Relaxed structures from a DFT study of these cases:
- Fe on Ga's site with added H near the interface of amorphous SiO2 on amorphous InGaZnO4
- Fe on Ga's site near the interface of amorphous SiO2 on amorphous InGaZnO4

They can include metastable forms and reference structures, such as a clean host or a free molecule. Learned potentials proposed many of the starting structures, and made any amorphous part.

A periodic cell (FeGa19HIn20O150Si35Zn20, net moment 2 μB), relaxed in r2SCAN:
246
Lattice="11 0 0 0 11 0 0 0 26.3236" pbc="T T T"
Si 9.331 10.079 0.128
O 4.775 10.302 0.058
O 7.642 9.977 0.214
O 9.794 0.552 0.44
O 6.754 1.899 0.384
O 4.666 3.741 0.544
O 1.571 7.485 0.51
Zn 8.874 2.154 0.602
Zn 0.479 5.79 0.598
Ga 6.295 0.173 0.734
O 2.173 2.53 0.723
O 2.122 10.45 0.804
In 5.422 5.791 0.918
O 9.576 6.027 1
O 6.67 7.455 1.154
O 10.022 9.035 1.188
In 8.653 7.562 1.924
Ga 0.926 8.724 1.909
Zn 3.014 3.899 1.981
In 1.895 1.019 2.188
O 9.083 3.254 2.171
O 1.087 4.754 2.217
O 6.053 10.827 2.499
O 4.317 5.419 2.677
Zn 4.614 9.411 2.688
O 2.708 8.474 2.834
Ga 10.714 3.636 2.885
O 10.974 7.478 3.097
O 0.73 10.265 3.137
O 6.028 2.888 3.176
O 3.507 10.957 3.331
O 0.483 2.045 3.362
O 3.154 2.563 3.442
Zn 7.881 2.529 3.459
Zn 3.679 7.016 3.734
O 8.183 8.595 3.67
Ga 5.591 4.559 3.791
Zn 7.428 10.338 3.845
O 7.053 5.677 3.9
Zn 0.817 5.921 3.935
In 5.031 1.254 3.999
O 8.566 0.882 4.234
O 5.146 8.258 4.238
Ga 2.243 9.867 4.153
O 10.392 4.532 4.541
In 10.636 0.643 4.677
Zn 6.862 7.463 4.835
In 9.983 8.2 4.795
O 2.447 6.154 4.963
Ga 2.522 2.218 5.153
O 6.201 10.96 5.279
O 1.725 0.569 5.418
In 8.447 4.995 5.378
O 4.812 4.628 5.469
O 7.317 3.231 5.62
O 2.663 9.037 5.702
O 10.529 9.876 5.778
O 4.215 1.884 5.901
O 8.609 7.007 5.862
Zn 5.063 9.396 5.92
O 0.237 7.012 6.112
O 1.844 3.57 6.29
Ga 3.171 4.962 6.275
In 7.902 1.258 6.36
O 10.072 1.859 6.369
Zn 10.824 3.658 6.416
Ga 1.956 7.534 6.504
Ga 5.713 3.584 6.751
O 6.222 8.021 6.894
In 1.995 10.491 7.274
O 9.416 4.845 7.368
O 3.229 6.449 7.418
Ga 10.063 6.658 7.532
O 4.267 10.167 7.549
Ga 4.512 0.999 7.62
O 6.129 1.906 7.594
Zn 9.982 9.888 7.628
O 8.094 10.55 7.595
O 6.493 4.987 7.818
O 3.96 3.905 7.87
Ga 7.53 8.802 7.931
Zn 5.27 6.653 7.95
O 2.75 1.266 8.244
O 1.619 8.585 8.153
O 9.255 8.148 8.298
Zn 10.305 1.663 8.42
Ga 2.344 3.044 8.401
O 8.466 2.332 8.532
O 0.294 10.99 8.485
Ga 7.951 4.165 8.745
O 0.524 3.252 8.757
O 0.466 6.131 8.763
Ga 6.835 1.543 9.386
In 2.346 6.996 9.429
O 4.456 7.613 9.52
O 5.084 0.73 9.624
Zn 4.807 4.085 9.732
Ga 10.808 4.703 9.703
O 6.911 8.975 9.702
In 4.804 9.632 9.692
O 6.582 3.35 10.023
Zn 0.895 9.63 9.955
O 9.009 4.889 10.111
O 3.09 3.06 10.228
H 6.781 7.405 10.399
O 2.804 10.101 10.505
O 3.629 5.549 10.589
O 7.67 0.736 10.831
In 3.121 1.1 10.798
O 6.585 6.552 10.877
In 8.44 9.751 10.931
O 10.421 10.389 10.995
O 1.451 8.027 11.101
O 0.622 5.021 11.352
Ga 4.8 6.781 11.403
O 9.916 2.464 11.524
Zn 2.438 4.301 11.546
Fe 8.229 5.878 11.68
O 9.142 7.423 11.656
In 7.862 2.612 11.835
Ga 10.767 0.898 12.042
O 4.774 8.559 12.062
O 1.492 1.606 12.201
In 0.27 6.964 12.434
O 3.965 0.364 12.567
O 5.861 2.358 12.575
Zn 10.743 3.833 12.645
O 7.475 4.554 12.576
In 2.798 9.188 12.656
O 7.597 9.546 12.856
O 4.543 5.725 13.107
Si 5.02 1.223 13.428
O 2.374 4.305 13.498
O 2.226 6.996 13.451
O 9.986 0.042 13.556
O 10.143 5.509 13.592
Zn 8.555 7.982 13.566
Ga 5.788 9.19 13.577
In 5.746 4.069 13.82
O 10.438 8.371 13.826
O 1.414 10.143 13.84
Zn 7.977 0.205 13.9
Si 3.094 5.729 13.941
O 6.022 0.101 14.04
O 8.303 2.11 14.041
In 2.076 2.209 14.191
O 10.948 2.717 14.211
O 6.675 7.644 14.286
Si 10.899 9.864 14.27
O 4.246 2.281 14.406
O 4.127 9.18 14.564
Si 9.545 2.544 15.018
Si 9.755 5.442 15.18
O 6.356 5.135 15.394
O 8.62 6.585 15.438
O 3.449 5.676 15.52
Si 6.961 6.597 15.519
O 9.143 4.012 15.586
O 10.444 10.003 15.836
O 0.069 5.705 16.079
Si 4.04 9.589 16.14
O 1.89 1.952 16.167
O 9.758 1.534 16.261
O 5.405 10.369 16.491
O 2.769 10.488 16.538
O 7.928 10.756 16.474
Si 9.534 0.002 16.719
O 4.377 3.665 16.949
O 6.537 7.276 16.916
Si 3.593 5.07 17.021
O 4.082 8.289 17.09
Si 2.427 0.922 17.248
Si 6.546 0.134 17.286
O 6.252 1.735 17.287
O 2.087 4.902 17.608
Si 0.586 5.511 17.595
Si 5.217 7.421 17.844
Si 4.94 2.494 17.906
O 4.474 5.995 18.027
O 3.766 1.399 18.056
O 0.602 6.997 18.247
O 9.876 10.76 18.268
O 1.309 0.727 18.401
O 10.585 4.564 18.455
O 6.594 10.603 18.817
Si 10.895 0.672 19.147
O 5.786 8.093 19.218
O 10.115 2.083 19.273
O 5.376 3.124 19.337
O 2.636 8.109 19.57
Si 10.37 3.597 19.738
Si 1.189 7.389 19.689
Si 5.926 9.588 19.883
O 4.391 9.954 20.277
O 3.166 4.015 20.419
O 1.384 6.039 20.543
O 0.204 8.408 20.468
O 0.144 0.038 20.604
O 0.696 3.533 20.644
Si 4.751 3.853 20.63
O 9.151 4.129 20.688
O 5.314 5.36 20.846
Si 3.366 8.836 20.826
Si 1.815 4.585 21.072
O 6.746 9.682 21.263
Si 0.623 9.704 21.364
O 4.087 7.663 21.706
O 2.218 9.614 21.657
O 5.029 2.98 21.96
Si 5.042 6.402 22.056
Si 8.861 3.958 22.273
O 6.499 6.954 22.432
O 7.593 3 22.513
O 1.944 4.719 22.669
O 6.133 0.801 22.825
O 10.915 9.69 22.796
Si 6.813 10.331 22.766
O 8.928 8.002 22.855
Si 6.155 2.401 22.962
O 10.203 3.426 22.997
O 8.549 5.386 23.027
O 8.405 10.573 23.04
Si 7.869 6.86 23.239
O 4.389 5.555 23.3
Si 9.472 9.43 23.428
Si 2.938 5.067 23.881
O 6.161 9.365 23.861
O 5.799 2.86 24.481
Si 10.602 3.433 24.575
O 2.386 6.362 24.697
O 0.77 2.342 24.81
O 2.989 3.706 24.775
O 7.599 6.908 24.844
O 9.678 9.404 25.018
O 3.028 0.935 25.128
O 2.856 9.094 25.073
O 10.939 4.92 25.178
O 9.166 3.156 25.317
Si 2.275 2.378 25.429
In 8.736 5.255 25.646
Si 2.772 7.579 25.701
In 6.217 8.451 25.661
Si 3.176 10.483 25.896
Si 5.968 3.205 26.058
O 4.326 7.278 26.179
O 6.894 4.545 26.278

A periodic cell (FeGa19HIn20O150Si35Zn20), relaxed in r2SCAN:
246
Lattice="11 0 0 0 11 0 0 0 26.3236" pbc="T T T"
Si 9.326 10.073 0.133
O 4.772 10.292 0.056
O 7.637 9.966 0.225
O 9.785 0.547 0.443
O 6.745 1.89 0.37
O 4.666 3.741 0.534
O 1.565 7.48 0.516
Zn 8.866 2.152 0.599
Zn 0.471 5.785 0.604
Ga 6.289 0.167 0.73
O 2.178 2.527 0.726
O 2.122 10.449 0.806
In 5.417 5.781 0.913
O 9.566 6.024 0.995
O 6.661 7.446 1.151
O 10.019 9.033 1.196
In 8.643 7.56 1.91
Ga 0.922 8.714 1.915
Zn 3.001 3.893 1.987
In 1.887 1.014 2.189
O 9.067 3.245 2.174
O 1.072 4.743 2.223
O 6.042 10.817 2.494
O 4.307 5.41 2.671
Zn 4.604 9.403 2.691
O 2.706 8.467 2.836
Ga 10.698 3.624 2.888
O 10.971 7.463 3.098
O 0.727 10.256 3.134
O 6.01 2.871 3.163
O 3.5 10.949 3.333
O 0.465 2.029 3.353
O 3.138 2.554 3.447
Zn 7.866 2.523 3.465
Zn 3.667 7.005 3.738
O 8.174 8.585 3.655
Ga 5.575 4.54 3.785
Zn 7.422 10.328 3.836
O 7.037 5.654 3.894
Zn 0.799 5.904 3.95
In 5.023 1.24 3.998
O 8.557 0.87 4.227
O 5.138 8.244 4.236
Ga 2.233 9.864 4.159
O 10.372 4.516 4.541
In 10.629 0.633 4.679
Zn 6.853 7.448 4.823
In 9.969 8.181 4.788
O 2.438 6.137 4.963
Ga 2.522 2.203 5.163
O 6.193 10.942 5.268
O 1.722 0.553 5.416
In 8.427 4.978 5.385
O 4.794 4.611 5.459
O 7.303 3.209 5.592
O 2.655 9.018 5.697
O 8.589 6.99 5.831
O 10.516 9.859 5.757
O 4.222 1.881 5.901
Zn 5.058 9.38 5.926
O 0.226 6.992 6.105
O 1.828 3.558 6.281
Ga 3.159 4.948 6.281
In 7.895 1.245 6.355
O 10.056 1.845 6.368
Zn 10.81 3.643 6.432
Ga 1.945 7.519 6.507
Ga 5.684 3.551 6.736
O 6.223 8.006 6.887
In 2.01 10.469 7.283
O 9.407 4.832 7.351
O 3.225 6.439 7.415
Ga 10.066 6.632 7.537
O 4.263 10.15 7.548
Ga 4.513 0.979 7.636
O 6.133 1.89 7.58
Zn 9.988 9.862 7.616
O 8.103 10.535 7.567
O 6.481 4.963 7.78
O 3.937 3.891 7.864
Zn 5.272 6.639 7.944
Ga 7.522 8.8 7.929
O 1.608 8.561 8.143
O 2.74 1.261 8.215
O 9.247 8.127 8.265
Zn 10.287 1.638 8.431
Ga 2.32 3.026 8.403
O 8.452 2.322 8.542
O 0.293 10.976 8.455
O 0.494 3.245 8.744
Ga 7.899 4.143 8.756
O 0.466 6.108 8.761
Ga 6.827 1.527 9.393
In 2.351 6.989 9.434
O 4.47 7.602 9.512
O 5.074 0.728 9.593
Zn 4.763 4.064 9.741
Ga 10.788 4.693 9.712
O 6.917 8.991 9.692
In 4.819 9.63 9.75
O 6.531 3.327 10.022
Zn 0.897 9.642 9.966
O 8.967 4.929 10.062
O 3.046 3.049 10.221
H 6.816 7.397 10.331
O 2.802 10.104 10.475
O 3.625 5.537 10.593
In 3.118 1.099 10.832
O 6.649 6.523 10.781
O 7.633 0.714 10.851
In 8.479 9.706 10.958
O 10.433 10.447 10.959
O 1.465 8.034 11.084
O 0.596 5.019 11.358
Ga 4.85 6.767 11.364
O 9.891 2.473 11.51
Fe 8.285 5.94 11.527
Zn 2.413 4.283 11.569
O 9.183 7.559 11.631
In 7.812 2.561 11.874
Ga 10.775 0.929 12.032
O 4.816 8.547 12.034
O 1.507 1.601 12.221
O 4.123 0.278 12.443
In 0.267 7.008 12.428
O 7.612 4.527 12.511
Zn 10.634 3.871 12.642
In 2.834 9.181 12.66
O 5.759 2.435 12.788
O 7.615 9.567 12.871
O 4.603 5.778 13.086
O 2.257 6.984 13.407
O 10.008 0.058 13.546
Si 4.963 1.165 13.513
O 2.469 4.283 13.508
O 10.153 5.565 13.598
Zn 8.587 8.004 13.555
Ga 5.813 9.21 13.569
In 5.978 4.266 13.753
O 1.441 10.154 13.827
Zn 7.993 0.202 13.94
Si 3.146 5.734 13.918
O 10.468 8.39 13.867
O 6.05 0.088 14.072
O 8.291 2.111 14.064
O 10.916 2.755 14.204
In 1.999 2.188 14.268
O 6.709 7.667 14.289
Si 10.926 9.892 14.275
O 4.011 1.862 14.585
O 4.136 9.193 14.552
Si 9.524 2.577 15.033
Si 9.771 5.483 15.187
O 6.383 5.212 15.455
O 3.484 5.727 15.5
O 8.658 6.64 15.482
O 9.124 4.058 15.569
Si 7.003 6.674 15.56
O 10.473 10.064 15.839
O 0.095 5.703 16.078
Si 4.031 9.616 16.129
O 9.728 1.578 16.283
O 1.718 1.954 16.261
O 5.407 10.364 16.508
O 2.761 10.515 16.526
O 7.936 10.763 16.481
Si 9.54 0.036 16.727
O 4.395 3.686 16.897
O 6.559 7.375 16.936
Si 3.628 5.1 16.99
O 4.062 8.307 17.079
Si 6.547 0.144 17.284
Si 2.393 0.93 17.268
O 6.25 1.743 17.272
O 2.127 4.931 17.593
Si 0.619 5.519 17.592
Si 5.214 7.466 17.839
Si 4.934 2.513 17.867
O 3.749 1.437 18.03
O 4.517 6.014 18.001
O 0.621 7.005 18.247
O 9.883 10.776 18.273
O 1.352 0.655 18.486
O 10.623 4.569 18.456
O 6.594 10.63 18.824
Si 10.906 0.661 19.172
O 5.759 8.125 19.229
O 10.148 2.088 19.271
O 5.368 3.153 19.3
O 2.647 8.128 19.576
Si 10.392 3.602 19.734
Si 1.204 7.399 19.689
Si 5.922 9.617 19.889
O 4.392 9.987 20.304
O 3.169 4.012 20.426
O 1.407 6.048 20.542
O 0.212 8.407 20.473
O 0.093 0.034 20.644
Si 4.758 3.862 20.608
O 0.704 3.541 20.66
O 9.166 4.133 20.681
O 5.305 5.375 20.837
Si 3.368 8.859 20.835
Si 1.825 4.593 21.075
O 6.752 9.695 21.266
Si 0.616 9.701 21.379
O 4.085 7.681 21.717
O 2.214 9.632 21.663
O 5.058 2.985 21.933
Si 5.035 6.413 22.05
Si 8.875 3.958 22.266
O 6.497 6.955 22.427
O 7.614 2.993 22.508
O 1.943 4.728 22.674
O 6.142 0.806 22.838
O 10.923 9.664 22.819
Si 6.819 10.335 22.77
O 8.924 7.997 22.859
Si 6.169 2.407 22.95
O 10.214 3.432 22.999
O 8.547 5.382 23.028
O 8.412 10.57 23.052
Si 7.863 6.856 23.235
O 4.389 5.562 23.299
Si 9.473 9.42 23.437
Si 2.942 5.067 23.881
O 6.164 9.368 23.865
O 5.807 2.879 24.467
Si 10.605 3.431 24.576
O 2.387 6.353 24.711
O 0.771 2.34 24.818
O 2.993 3.702 24.772
O 7.587 6.9 24.842
O 9.669 9.388 25.03
O 3.03 0.933 25.13
O 2.85 9.088 25.077
O 10.938 4.917 25.186
O 9.167 3.152 25.316
Si 2.279 2.377 25.43
In 8.734 5.251 25.634
Si 2.768 7.575 25.708
In 6.212 8.445 25.657
Si 3.173 10.479 25.896
Si 5.969 3.204 26.048
O 4.321 7.277 26.19
O 6.9 4.538 26.288

A periodic cell (FeGa19HIn20O150Si35Zn20, charge +3, net moment 1 μB), relaxed in r2SCAN:
246
Lattice="11 0 0 0 11 0 0 0 26.3236" pbc="T T T"
O 6.895 4.545 0.009
Si 9.312 10.09 0.102
O 7.625 9.977 0.17
O 4.715 10.271 0.15
O 6.733 1.9 0.425
O 9.752 0.555 0.525
O 1.554 7.463 0.52
Zn 8.842 2.169 0.617
O 4.653 3.757 0.587
Zn 0.449 5.786 0.585
Ga 6.28 0.161 0.719
O 2.151 2.509 0.733
O 2.045 10.396 0.816
In 5.413 5.809 0.905
O 9.536 6.016 0.996
O 6.628 7.499 1.169
O 10.001 9.042 1.167
Zn 3.033 3.88 1.948
In 8.621 7.581 1.886
Ga 0.943 8.747 1.862
In 1.875 1.006 2.18
O 9.092 3.217 2.218
O 1.082 4.743 2.216
O 6.074 10.821 2.499
Zn 4.613 9.407 2.609
O 4.334 5.435 2.684
O 2.735 8.469 2.822
Ga 10.732 3.624 2.904
O 0.002 7.487 3.078
O 6.05 2.881 3.197
O 0.731 10.252 3.156
O 3.506 10.955 3.298
O 0.502 2.039 3.404
O 3.179 2.568 3.44
Zn 7.885 2.48 3.484
Zn 3.707 7.022 3.727
O 8.205 8.565 3.69
Ga 5.586 4.554 3.78
Zn 7.415 10.299 3.842
O 7.052 5.669 3.942
Zn 0.857 5.929 3.882
In 5.028 1.24 3.964
Ga 2.268 9.844 4.132
O 5.167 8.282 4.225
O 8.572 0.83 4.251
O 10.392 4.534 4.552
In 10.658 0.596 4.681
Zn 6.87 7.453 4.844
In 10.023 8.186 4.776
O 2.461 6.165 4.96
Ga 2.547 2.217 5.138
O 6.191 10.945 5.269
O 1.763 0.568 5.408
In 8.435 4.964 5.378
O 4.805 4.616 5.456
O 7.322 3.184 5.641
O 2.703 9.032 5.699
O 10.639 9.824 5.804
O 4.257 1.9 5.906
O 8.669 6.976 5.893
Zn 5.05 9.371 5.913
O 0.266 7.011 6.126
O 1.858 3.557 6.286
Ga 3.173 4.958 6.26
In 7.903 1.22 6.365
O 10.085 1.833 6.356
Zn 10.842 3.629 6.362
Ga 1.984 7.528 6.496
Ga 5.661 3.51 6.714
O 6.237 7.981 6.87
In 1.989 10.475 7.235
O 9.416 4.788 7.371
O 3.231 6.43 7.424
Ga 10.035 6.629 7.474
O 8.183 10.46 7.455
Ga 4.502 0.974 7.625
O 6.129 1.847 7.627
Zn 10.031 9.804 7.646
O 4.297 10.143 7.561
O 6.49 4.937 7.755
O 3.963 3.882 7.862
Ga 7.525 8.789 7.918
Zn 5.307 6.617 7.958
O 2.744 1.231 8.224
O 1.67 8.591 8.184
Zn 10.316 1.623 8.369
Ga 2.345 3.01 8.378
O 9.237 8.074 8.372
O 8.464 2.261 8.525
O 0.321 10.964 8.481
Ga 7.932 4.085 8.636
O 0.515 3.227 8.729
O 0.422 6.145 8.779
Ga 6.793 1.517 9.422
In 2.36 6.961 9.412
O 4.485 7.575 9.526
O 6.872 9.156 9.614
O 5.032 0.728 9.695
Zn 4.789 4.048 9.735
Ga 10.811 4.67 9.661
In 4.787 9.607 9.708
O 6.594 3.354 9.991
O 8.944 4.923 10.026
Zn 0.937 9.64 9.98
O 3.08 3.045 10.193
H 9.475 7.396 10.195
O 3.607 5.532 10.588
O 2.862 10.095 10.703
O 6.587 6.432 10.819
O 10.309 10.36 10.84
O 7.627 0.747 10.889
In 3.115 1.115 10.862
In 8.33 9.745 10.946
O 1.447 8.002 11.088
O 9.253 7.325 11.152
O 0.594 4.976 11.323
O 9.776 2.565 11.425
Fe 8.053 5.832 11.365
Ga 4.821 6.736 11.39
Zn 2.432 4.26 11.532
Ga 10.579 0.929 11.8
In 7.754 2.646 11.842
O 1.28 1.61 11.932
O 4.771 8.501 12.071
In 0.284 6.89 12.398
O 5.747 2.552 12.465
Zn 10.674 3.838 12.617
O 7.578 4.704 12.561
In 2.737 9.004 12.725
O 3.62 1.033 12.948
O 7.625 9.383 12.879
O 4.583 5.714 13.12
O 9.902 0.082 13.375
O 2.219 6.884 13.425
Si 5.082 1.456 13.524
O 2.462 4.17 13.46
O 5.966 0.093 13.615
O 10.147 5.557 13.584
O 10.404 8.418 13.592
Ga 5.757 9.155 13.567
O 1.36 10.209 13.736
Zn 7.912 0.198 13.826
Si 3.12 5.62 13.933
In 1.93 1.966 13.95
O 8.221 2.127 13.991
In 5.821 4.143 13.981
Zn 8.558 8.086 13.972
O 10.89 2.694 14.133
Si 10.826 9.918 14.097
O 6.632 7.78 14.548
O 4.066 9.223 14.511
O 4.95 2.418 14.799
Si 9.487 2.555 14.954
Si 9.771 5.46 15.176
O 9.103 4.035 15.499
O 6.43 5.215 15.52
O 3.451 5.615 15.509
O 8.661 6.654 15.461
O 10.285 9.981 15.64
Si 6.989 6.672 15.703
O 2.172 1.975 15.924
O 0.068 5.683 16.083
Si 4.058 9.667 16.099
O 9.739 1.527 16.163
O 5.369 10.598 16.252
O 7.874 10.778 16.406
O 2.737 10.477 16.534
Si 9.484 10.999 16.627
Si 2.48 0.977 17.143
O 4.422 3.727 17.064
Si 3.569 5.08 17.052
O 4.274 8.417 17.075
Si 6.495 0.173 17.241
O 6.651 7.252 17.153
O 6.308 1.772 17.397
O 2.059 4.871 17.605
Si 0.567 5.495 17.618
Si 5.239 7.45 17.941
O 3.783 1.408 18.012
Si 4.967 2.516 17.966
O 4.384 6.089 18.023
O 1.224 0.972 18.149
O 9.913 10.759 18.145
O 0.595 6.986 18.247
O 10.544 4.556 18.454
O 6.467 10.487 18.701
Si 10.895 0.729 19.02
O 10.042 2.082 19.252
O 5.354 3.083 19.433
O 5.712 8.061 19.365
O 2.605 8.103 19.593
Si 10.314 3.591 19.743
Si 1.155 7.382 19.703
Si 5.853 9.6 19.91
O 4.326 9.975 20.314
O 0.288 0.045 20.412
O 3.114 4.016 20.408
O 0.156 8.41 20.453
O 0.641 3.521 20.65
O 1.326 6.031 20.562
Si 4.691 3.861 20.674
O 9.102 4.13 20.698
O 5.256 5.372 20.864
Si 3.32 8.833 20.862
Si 1.765 4.572 21.076
Si 0.595 9.734 21.295
O 6.709 9.781 21.259
O 2.159 9.586 21.696
O 4.044 7.675 21.755
O 4.936 3.031 22.04
Si 5.007 6.416 22.075
Si 8.811 3.971 22.282
O 6.474 6.966 22.438
O 7.522 3.047 22.541
O 1.922 4.688 22.678
O 10.793 9.85 22.671
Si 6.72 10.377 22.785
O 6.044 0.843 22.864
O 8.896 8.049 22.876
Si 6.089 2.439 22.996
O 10.144 3.412 23.011
O 8.54 5.409 23.063
O 8.297 10.614 23.122
Si 7.848 6.89 23.235
O 4.369 5.568 23.334
Si 9.424 9.502 23.402
Si 2.923 5.038 23.882
O 6.038 9.393 23.855
O 5.771 2.883 24.531
Si 10.576 3.411 24.571
O 2.346 6.311 24.729
O 0.743 2.328 24.824
O 2.975 3.679 24.79
O 7.569 6.934 24.851
O 9.731 9.491 24.988
O 2.829 9.065 25.083
O 2.993 0.9 25.166
O 10.895 4.909 25.18
Si 2.252 2.356 25.43
O 9.151 3.147 25.353
In 8.706 5.267 25.602
In 6.171 8.449 25.626
Si 2.748 7.546 25.695
Si 3.128 10.445 25.915
Si 5.954 3.213 26.096
O 4.306 7.266 26.176

A periodic cell (FeGa19HIn20O150Si35Zn20, charge +3, net moment 1 μB), relaxed in r2SCAN:
246
Lattice="11 0 0 0 11 0 0 0 26.3236" pbc="T T T"
Si 9.306 10.085 0.108
O 7.623 9.967 0.222
O 4.729 10.271 0.166
O 6.749 1.894 0.413
O 9.763 0.561 0.457
O 1.585 7.483 0.502
Zn 8.847 2.165 0.591
O 4.676 3.736 0.586
Zn 0.468 5.823 0.551
Ga 6.285 0.165 0.74
O 2.188 2.506 0.753
O 2.059 10.397 0.824
In 5.424 5.791 0.877
O 9.554 6.044 0.979
O 6.625 7.487 1.159
O 10.025 9.073 1.186
Ga 0.983 8.783 1.839
In 8.617 7.605 1.853
Zn 3.053 3.892 1.957
In 1.924 1.016 2.202
O 9.108 3.244 2.173
O 1.12 4.765 2.162
O 6.094 10.858 2.529
Zn 4.664 9.432 2.644
O 4.343 5.446 2.666
Ga 10.766 3.64 2.819
O 2.798 8.497 2.812
O 0.059 7.524 3.048
O 6.076 2.901 3.221
O 0.778 10.273 3.176
O 0.51 2.057 3.349
O 3.541 10.99 3.331
Zn 7.916 2.501 3.448
O 3.205 2.607 3.488
O 8.213 8.614 3.641
Zn 3.76 7.044 3.721
Ga 5.593 4.579 3.771
Zn 0.905 5.96 3.823
O 7.051 5.708 3.871
Zn 7.465 10.357 3.855
In 5.06 1.271 4.013
Ga 2.314 9.846 4.126
O 8.613 0.892 4.269
O 5.203 8.307 4.271
O 10.449 4.562 4.461
In 10.704 0.657 4.68
In 10.038 8.237 4.712
Zn 6.908 7.496 4.843
O 2.482 6.208 4.932
Ga 2.607 2.267 5.201
In 8.493 5.004 5.228
O 6.251 0.002 5.311
O 1.781 0.641 5.469
O 4.826 4.67 5.457
O 7.377 3.245 5.663
O 2.724 9.094 5.712
O 8.665 7.005 5.796
O 10.526 9.897 5.763
O 4.309 1.959 5.968
Zn 5.115 9.425 5.959
O 0.268 7.067 6.054
Zn 10.917 3.683 6.249
O 1.911 3.627 6.327
Ga 3.202 5.048 6.269
In 7.929 1.258 6.378
O 10.148 1.898 6.364
Ga 1.976 7.584 6.452
Ga 5.701 3.597 6.721
O 6.275 8.057 6.953
O 9.509 4.84 7.196
In 2.08 10.55 7.287
O 3.226 6.529 7.402
Ga 10.061 6.702 7.428
Zn 10.027 9.883 7.611
O 4.311 10.225 7.583
O 8.147 10.584 7.634
Ga 4.568 1.05 7.71
O 6.163 1.995 7.691
O 6.56 4.98 7.749
O 4.012 4.024 7.927
Zn 5.304 6.694 8.002
Ga 7.556 8.854 8.016
O 1.564 8.667 8.117
O 2.791 1.35 8.307
O 9.276 8.159 8.27
Zn 10.399 1.732 8.373
Ga 8.123 4.144 8.36
O 0.322 0.033 8.472
O 8.521 2.319 8.478
Ga 2.415 3.147 8.452
O 0.424 6.184 8.7
O 0.594 3.287 8.854
Ga 6.891 1.685 9.443
In 2.26 7.116 9.388
O 4.423 7.654 9.509
O 5.124 0.779 9.677
Ga 10.816 4.776 9.669
Zn 4.864 4.248 9.786
O 8.961 4.933 9.846
O 6.962 9.036 9.789
In 4.848 9.651 9.756
Zn 0.861 9.708 9.959
O 6.763 3.491 10.174
O 3.21 3.162 10.29
O 2.784 10.145 10.459
O 5.921 5.774 10.631
O 3.182 5.773 10.69
In 3.127 1.158 10.763
O 7.598 0.816 10.885
O 10.367 10.519 10.902
Fe 7.516 5.124 11.014
H 7.586 7.4 11.034
In 8.373 9.945 11.05
O 1.315 8.127 11.108
O 0.474 5.043 11.369
Ga 4.577 6.778 11.401
O 9.806 2.521 11.55
Zn 2.308 4.287 11.57
O 8.161 6.813 11.562
Ga 10.739 0.99 12.047
O 4.715 8.54 12.041
In 7.817 2.444 12.139
O 1.466 1.674 12.152
In 0.376 6.894 12.514
O 3.848 0.351 12.571
O 5.753 2.343 12.588
O 7.38 4.526 12.605
Zn 10.577 3.896 12.687
In 2.752 9.276 12.656
O 7.542 9.408 12.894
O 4.421 5.659 13.108
O 9.79 0.015 13.397
Si 4.929 1.182 13.43
Zn 8.324 7.629 13.428
O 2.22 4.332 13.533
O 2.205 7.038 13.517
O 10.174 8.344 13.456
Ga 5.71 9.111 13.592
O 10.137 5.547 13.65
O 1.196 10.084 13.706
In 5.531 4.01 13.91
O 5.952 0.047 13.962
Si 3.013 5.719 13.987
O 10.839 2.623 14.143
Si 10.67 9.783 14.07
Zn 7.88 0.047 14.177
O 8.191 2.022 14.204
In 1.982 2.244 14.2
O 6.479 7.536 14.304
O 4.161 2.248 14.415
O 4.03 9.19 14.537
Si 9.506 2.495 15.075
Si 9.706 5.445 15.225
O 6.333 5.029 15.408
O 8.514 6.555 15.382
O 3.403 5.64 15.544
Si 6.853 6.526 15.541
O 9.148 3.981 15.604
O 10.205 9.863 15.64
O 10.983 5.751 16.143
Si 3.973 9.585 16.129
O 9.799 1.437 16.25
O 1.832 1.966 16.165
O 5.35 10.373 16.428
O 7.856 10.767 16.399
O 2.703 10.497 16.491
Si 9.49 10.904 16.663
O 6.458 7.193 16.942
O 4.323 3.654 16.961
Si 3.511 5.043 17.063
O 4.041 8.29 17.076
Si 2.374 0.918 17.24
Si 6.472 0.125 17.269
O 6.197 1.724 17.275
O 2.001 4.852 17.609
Si 0.51 5.488 17.653
Si 4.891 2.481 17.92
Si 5.14 7.399 17.868
O 3.719 1.378 18.038
O 4.365 5.992 18.058
O 9.871 10.65 18.189
O 0.551 6.958 18.319
O 1.25 0.711 18.372
O 10.509 4.508 18.467
O 6.553 10.558 18.775
Si 10.832 0.61 19.11
O 10.036 2.014 19.245
O 5.73 8.073 19.223
O 5.338 3.101 19.346
O 2.595 8.072 19.609
Si 10.306 3.523 19.742
Si 1.158 7.334 19.758
Si 5.877 9.572 19.877
O 4.345 9.95 20.259
O 3.114 3.93 20.421
O 0.64 3.46 20.639
Si 4.703 3.835 20.636
O 1.367 5.969 20.583
O 0.174 8.337 20.553
O 0.078 10.968 20.556
O 9.101 4.065 20.704
O 5.224 5.362 20.826
Si 3.328 8.836 20.843
Si 1.769 4.498 21.085
O 6.702 9.682 21.252
Si 0.586 9.679 21.376
O 4.067 7.685 21.738
O 2.182 9.627 21.665
O 5.012 2.998 21.981
Si 4.998 6.398 22.049
Si 8.836 3.927 22.293
O 6.475 6.915 22.418
O 7.573 2.981 22.578
O 1.916 4.615 22.69
O 6.079 0.795 22.826
O 10.875 9.72 22.807
Si 6.758 10.328 22.756
O 8.898 7.994 22.856
Si 6.121 2.39 22.978
O 10.188 3.401 23.009
O 8.54 5.366 23.061
O 8.347 10.561 23.055
Si 7.842 6.845 23.224
O 4.354 5.546 23.3
Si 9.432 9.429 23.416
Si 2.916 5.029 23.875
O 6.088 9.37 23.855
O 5.76 2.829 24.51
Si 10.605 3.416 24.572
O 2.346 6.327 24.692
O 0.767 2.333 24.849
O 2.99 3.694 24.817
O 7.563 6.906 24.838
O 9.646 9.405 25.014
O 2.855 9.077 25.075
O 3.015 0.905 25.18
O 10.916 4.918 25.171
O 9.173 3.156 25.34
Si 2.277 2.361 25.45
In 8.723 5.263 25.598
In 6.188 8.44 25.626
Si 2.768 7.551 25.668
Si 3.147 10.448 25.923
Si 5.961 3.194 26.068
O 4.324 7.247 26.135
O 6.897 4.532 26.282
